First-principles data

B3LYP-D4/C-PCM with 12 explicit outer waters gives the aqueous [Sr(C₃H₂O₄)(H₂O)₆] complex (square antiprismatic, singlet, ligand bound by 2 carboxyl O; ligand, in any protonation state: malonate) a ⟨r(Sr–O_carboxyl)⟩ of 2.596 Å, an average Sr–OH₂ bond length of 2.673 Å, a number of hydrogen bonds accepted from the solute by outer-shell water molecules of 9 and a number of HOH···solute hydrogen bonds from the outer waters of 8.